Computed values

[r2SCAN+U] Na2 Ni1 O8 Se2 (space group P-1): V/N = 13.5 Å³ per atom